When rhombohedral AlCoIrTa (No. 160) (-2% (110) biaxial strain) is calculated with PBEsol, the calculated band gap is 0.00 eV.
When B1 gallium mononitride is calculated with r²SCANh (remark: doubtful: it includes the strain energy of another functional's geometry), the energy relative to the wurtzite structure is 473.4 meV/atom.
We ran PBEsol on Sr4ZnIn (P4/mmm) and found that its volume is 36.9 Å³/atom.
When tetragonal In4NPAs2 (No. 115) is calculated with PET-OMAD-S (machine-learned potential), the volume is 23.8 Å³/atom.
We ran PBEsol on Pb2AlNbO6 (Fm-3m) (+2.4% shear strain between [001] and [110]) and found that its energy relative to the unstrained cell is 2.315 meV/atom and its shear stress is 2.581 GPa.
When rhombohedral BTe (No. 166) is calculated with optB88-vdW, the calculated smallest direct gap is 2.341 eV.
We ran HSE03 on orthorhombic Zn3CdSeTe3 (No. 38) and found that its calculated smallest direct gap is 1.565 eV and its hole mass (harmonic mean over directions) is 0.234 m_e.
When MgSnN2 (P3m1) is calculated with PBEsol, the shear modulus (Hill average) is 57.53 GPa, the Young's modulus (Hill average) is 149.2 GPa, the elastic constant C11 is 217.4 GPa, the elastic constant C12 is 93.45 GPa, the elastic constant C13 is 71.25 GPa and the elastic constant C33 is 200.1 GPa.
We ran PET-MAD-S 1.6 (machine-learned potential) on tetragonal GaAlIn2S4 (No. 121) and found that its formation energy is -0.86 eV/atom.
We ran LDA on orthorhombic Ti2GeSi (No. 51) and found that its formation energy is -0.44 eV/atom.
When orthorhombic NiPtY (No. 74) is calculated with HSE06, the density of states within about 0.2 eV of the Fermi level is 0.381 states/eV per atom.
When orthorhombic TiZrHf2Si2 (No. 42) is calculated with PBEsol, the calculated band gap is 0.00 eV.